{"compound": "tetragonal Ga8PtMg2", "space_group": "P4/mmm, #123", "method": "r2SCAN", "remark": "metallic, and in good metals electrons carry most of the heat", "K/μ": 5.65, "compressional wave velocity [km s⁻¹]": 3.55, "transverse wave speed c_T [km s⁻¹]": 1.34, "average speed of sound [km s⁻¹]": 1.52, "Debye temperature T_D [K]": 174, "theoretical minimum κ_L [W/(m K)]": 0.51}
{"compound": "SrIrPdGaSn", "space_group": "P4/nmm", "method": "r2SCAN", "remark": "metallic, and in good metals electrons carry most of the heat", "K/μ": 2.62, "compressional wave velocity [km s⁻¹]": 3.98, "transverse wave speed c_T [km s⁻¹]": 2.00, "average speed of sound [km s⁻¹]": 2.24, "Debye temperature T_D [K]": 242, "theoretical minimum κ_L [W/(m K)]": 0.58}
{"compound": "TaNb2Fe8Al", "space_group": "P3m1", "method": "r2SCAN", "remark": "metallic, and in good metals electrons carry most of the heat", "K/μ": 1.89, "compressional wave velocity [km s⁻¹]": 5.72, "transverse wave speed c_T [km s⁻¹]": 3.19, "average speed of sound [km s⁻¹]": 3.55, "Debye temperature T_D [K]": 446, "theoretical minimum κ_L [W/(m K)]": 1.2}
{"compound": "orthorhombic Zn5Mn3", "space_group": "Cmmm, #65", "method": "r2SCAN", "remark": "metallic, and in good metals electrons carry most of the heat", "K/μ": 2.14, "compressional wave velocity [km s⁻¹]": 4.52, "transverse wave speed c_T [km s⁻¹]": 2.43, "average speed of sound [km s⁻¹]": 2.71, "Debye temperature T_D [K]": 334, "theoretical minimum κ_L [W/(m K)]": 0.89}
{"compound": "rhombohedral Mn3CrNb2", "space_group": "R-3m, #166", "method": "r2SCAN", "remark": "metallic, and in good metals electrons carry most of the heat", "K/μ": 1.26, "compressional wave velocity [km s⁻¹]": 5.86, "transverse wave speed c_T [km s⁻¹]": 3.64, "average speed of sound [km s⁻¹]": 4.01, "Debye temperature T_D [K]": 493, "theoretical minimum κ_L [W/(m K)]": 1.2}
{"compound": "rhombohedral Pt9La2Sr", "space_group": "R-3m, #166", "method": "r2SCAN", "remark": "metallic, and in good metals electrons carry most of the heat", "K/μ": 3.02, "compressional wave velocity [km s⁻¹]": 3.94, "transverse wave speed c_T [km s⁻¹]": 1.89, "average speed of sound [km s⁻¹]": 2.12, "Debye temperature T_D [K]": 235, "theoretical minimum κ_L [W/(m K)]": 0.60}
{"compound": "orthorhombic CrCs2O4", "space_group": "Pnma, #62", "method": "r2SCAN", "K/μ": 2.12, "compressional wave velocity [km s⁻¹]": 3.12, "transverse wave speed c_T [km s⁻¹]": 1.68, "average speed of sound [km s⁻¹]": 1.87, "Debye temperature T_D [K]": 201, "theoretical minimum κ_L [W/(m K)]": 0.47}
{"compound": "CaP7", "space_group": "P21/c", "method": "r2SCAN", "K/μ": 1.61, "compressional wave velocity [km s⁻¹]": 5.66, "transverse wave speed c_T [km s⁻¹]": 3.30, "average speed of sound [km s⁻¹]": 3.66, "Debye temperature T_D [K]": 398, "theoretical minimum κ_L [W/(m K)]": 0.91}
{"compound": "tetragonal W2PuNaO8", "space_group": "I-4, #82", "method": "r2SCAN", "K/μ": 2.59, "compressional wave velocity [km s⁻¹]": 3.81, "transverse wave speed c_T [km s⁻¹]": 1.92, "average speed of sound [km s⁻¹]": 2.15, "Debye temperature T_D [K]": 271, "theoretical minimum κ_L [W/(m K)]": 0.76}
{"compound": "tetragonal AuPd2Ba5", "space_group": "I4/mcm, #140", "method": "r2SCAN", "remark": "metallic, and in good metals electrons carry most of the heat", "K/μ": 3.07, "compressional wave velocity [km s⁻¹]": 2.35, "transverse wave speed c_T [km s⁻¹]": 1.12, "average speed of sound [km s⁻¹]": 1.26, "Debye temperature T_D [K]": 113, "theoretical minimum κ_L [W/(m K)]": 0.23}
{"compound": "monoclinic TiSrO3", "space_group": "P2_1/m, #11", "observed": "TiSrO3 (Pm-3m): Debye temperature = 490 K; TiSrO3 (perovskite, Pm-3m): longitudinal speed of sound = 8.029 km/s (298 K, Hill average of single-crystal elastic constants, ultrasonic pulse), transverse speed of sound = 4.778 km/s (298 K, Hill average of single-crystal elastic constants, ultrasonic pulse)", "method": "r2SCAN", "K/μ": 2.27, "compressional wave velocity [km s⁻¹]": 5.72, "transverse wave speed c_T [km s⁻¹]": 3.01, "average speed of sound [km s⁻¹]": 3.37, "Debye temperature T_D [K]": 395, "theoretical minimum κ_L [W/(m K)]": 1.0}
{"compound": "trigonal Zn2Rh3Ge", "space_group": "P-3m1, #164", "method": "r2SCAN", "remark": "metallic, and in good metals electrons carry most of the heat", "K/μ": 2.39, "compressional wave velocity [km s⁻¹]": 5.52, "transverse wave speed c_T [km s⁻¹]": 2.86, "average speed of sound [km s⁻¹]": 3.20, "Debye temperature T_D [K]": 402, "theoretical minimum κ_L [W/(m K)]": 1.1}
{"compound": "monoclinic Zn4Cu3Pt2", "space_group": "C2/m, #12", "method": "r2SCAN", "remark": "metallic, and in good metals electrons carry most of the heat", "K/μ": 3.19, "compressional wave velocity [km s⁻¹]": 4.43, "transverse wave speed c_T [km s⁻¹]": 2.08, "average speed of sound [km s⁻¹]": 2.34, "Debye temperature T_D [K]": 295, "theoretical minimum κ_L [W/(m K)]": 0.86}
{"compound": "tetragonal RhMoNbTa", "space_group": "P4mm, #99", "method": "r2SCAN", "remark": "metallic, and in good metals electrons carry most of the heat", "K/μ": 2.92, "compressional wave velocity [km s⁻¹]": 5.35, "transverse wave speed c_T [km s⁻¹]": 2.59, "average speed of sound [km s⁻¹]": 2.92, "Debye temperature T_D [K]": 342, "theoretical minimum κ_L [W/(m K)]": 0.91}
{"compound": "tetragonal InNi2Ti2", "space_group": "P4/mbm, #127", "method": "r2SCAN", "remark": "metallic, and in good metals electrons carry most of the heat", "K/μ": 2.07, "compressional wave velocity [km s⁻¹]": 5.80, "transverse wave speed c_T [km s⁻¹]": 3.14, "average speed of sound [km s⁻¹]": 3.51, "Debye temperature T_D [K]": 426, "theoretical minimum κ_L [W/(m K)]": 1.1}
{"compound": "orthorhombic RuNiZrSc", "space_group": "Pmmm, #47", "method": "r2SCAN", "remark": "metallic, and in good metals electrons carry most of the heat", "K/μ": 2.54, "compressional wave velocity [km s⁻¹]": 5.58, "transverse wave speed c_T [km s⁻¹]": 2.84, "average speed of sound [km s⁻¹]": 3.18, "Debye temperature T_D [K]": 372, "theoretical minimum κ_L [W/(m K)]": 0.97}
{"compound": "tetragonal In2LaSb", "space_group": "P4/mmm, #123", "method": "r²SCAN+rVV10", "remark": "metallic, and in good metals electrons carry most of the heat", "K/μ": 2.33, "compressional wave velocity [km s⁻¹]": 3.46, "transverse wave speed c_T [km s⁻¹]": 1.81, "average speed of sound [km s⁻¹]": 2.03, "Debye temperature T_D [K]": 201, "theoretical minimum κ_L [W/(m K)]": 0.44}
{"compound": "monoclinic RhAgSe4", "space_group": "P2/m, #10", "method": "r2SCAN", "remark": "metallic, and in good metals electrons carry most of the heat", "K/μ": 1.55, "compressional wave velocity [km s⁻¹]": 3.65, "transverse wave speed c_T [km s⁻¹]": 2.15, "average speed of sound [km s⁻¹]": 2.38, "Debye temperature T_D [K]": 253, "theoretical minimum κ_L [W/(m K)]": 0.56}
{"compound": "LiCaPO4", "space_group": "P31c", "method": "r2SCAN", "K/μ": 1.09, "compressional wave velocity [km s⁻¹]": 5.90, "transverse wave speed c_T [km s⁻¹]": 3.79, "average speed of sound [km s⁻¹]": 4.16, "Debye temperature T_D [K]": 548, "theoretical minimum κ_L [W/(m K)]": 1.5}
{"compound": "tetragonal HgRb2SiTe4", "space_group": "I-42m, #121", "method": "r²SCAN+rVV10", "K/μ": 1.90, "compressional wave velocity [km s⁻¹]": 2.55, "transverse wave speed c_T [km s⁻¹]": 1.42, "average speed of sound [km s⁻¹]": 1.58, "Debye temperature T_D [K]": 144, "theoretical minimum κ_L [W/(m K)]": 0.28}
{"compound": "orthorhombic RhRu6Ta5", "space_group": "Immm, #71", "method": "r2SCAN", "remark": "metallic, and in good metals electrons carry most of the heat", "K/μ": 2.63, "compressional wave velocity [km s⁻¹]": 5.34, "transverse wave speed c_T [km s⁻¹]": 2.68, "average speed of sound [km s⁻¹]": 3.01, "Debye temperature T_D [K]": 360, "theoretical minimum κ_L [W/(m K)]": 0.96}
{"compound": "trigonal SnNi2Se3", "space_group": "P-3m1, #164", "method": "r2SCAN", "remark": "metallic, and in good metals electrons carry most of the heat", "K/μ": 1.86, "compressional wave velocity [km s⁻¹]": 3.94, "transverse wave speed c_T [km s⁻¹]": 2.21, "average speed of sound [km s⁻¹]": 2.46, "Debye temperature T_D [K]": 273, "theoretical minimum κ_L [W/(m K)]": 0.65}
{"compound": "La4SbS3", "space_group": "Pmmm", "method": "r²SCAN+rVV10", "remark": "metallic, and in good metals electrons carry most of the heat", "K/μ": 1.86, "compressional wave velocity [km s⁻¹]": 4.75, "transverse wave speed c_T [km s⁻¹]": 2.66, "average speed of sound [km s⁻¹]": 2.96, "Debye temperature T_D [K]": 291, "theoretical minimum κ_L [W/(m K)]": 0.61}
{"compound": "perovskite TaThN3", "method": "r2SCAN", "K/μ": 1.72, "compressional wave velocity [km s⁻¹]": 6.35, "transverse wave speed c_T [km s⁻¹]": 3.64, "average speed of sound [km s⁻¹]": 4.04, "Debye temperature T_D [K]": 508, "theoretical minimum κ_L [W/(m K)]": 1.4}